First-principles data

We ran r2SCAN+rVV10 on the band of the C-H stretch of CH bonded to two C and Ru (the higher in wavenumber of 2 such; one mode per cell) at the reacting site after the step Ru(chd)(CO)3 → Ru(chd)(CO)2* + CO (chd = 1,3-cyclohexadiene) on α-cristobalite SiO2(101) with 4.9 single silanols per nm² (1.6 nm² cell) (remark: the product may have lower forms) and found that its mean bond length ⟨r⟩ of the stretching bonds is 1.084 angstrom and its Cartesian harmonic force constant k coupling the two atoms along their bond is 32.8 eV/Å².